DFT results

Calculations on a surface Hf atom (bonded to 3 O and 4 F, and to N of the adsorbate; 2.6 Å below the adsorbate-free surface's top heavy atom) beside intact adsorbed SiMe3(NHSiMe3) on amorphous HfO2 bearing 6.7 fluorine atoms per square nanometer (0.84 nm⁻² coverage) with HSE06 ΔSCF on r2SCAN+rVV10 geometries (remark: its lab check passed, but had no case like this; one small patch, and a learned potential made the glass; the surface is metastable, as it has a lower form; less sure for a transition metal in a compound) yield a core-level Hf 4f7/2 binding-energy shift (relative to the substrate's own line) of 0.77 eV.